Computed values

gaseous InMe(O2CH), name: (formato)(methyl)indium / ωB97M-V//ωB97X-D3(BJ) / In 5s AO contribution to the excess-electron MO (optimized anion): 33 % / In 5p AO contribution to the excess-electron MO (optimized anion): 29 % / C 2p AO contribution to the excess-electron MO (optimized anion): 25 % / added-electron orbital character not attributable to occupied free-atom shells (geometry-optimized anion): 4 % / excess-electron orbital RMS radius (optimised anion): 2.2 Å
gaseous InCl2(NMe2), name: dichloro(dimethylamido)indium / ωB97M-V//ωB97X-D3(BJ) / In 5s AO contribution to the excess-electron MO (optimized anion): 34 % / In 5p AO contribution to the excess-electron MO (optimized anion): 22 % / Cl 3p AO contribution to the excess-electron MO (optimized anion): 17 % / N 2p AO contribution to the excess-electron MO (optimized anion): 15 % / added-electron orbital character not attributable to occupied free-atom shells (geometry-optimized anion): 6 % / excess-electron orbital RMS radius (optimised anion): 2.2 Å